We ran rVV10 on MoAsF [R3m] (+0.75% strain applied along the [1-100] axis) and found that its total energy per atom referenced to zero strain is 0.412 meV/atom and its tension-positive uniaxial stress is 1.173 GPa.

We ran PET-OMat-S (machine-learned potential) on Ga2TeS [Fmmm] (under 4 GPa pressure) and found that its atomic volume is 22.9 Å³ per atom.

When Cd2SSe [R3m] is calculated with DFT-PBEsol, the calculated direct gap E_g,dir is 0.596 eV.

We ran SevenNet-l3i5 (machine-learned potential) on CrVN2 [P4/mmm] and found that its bulk modulus B_0 is 281 GPa.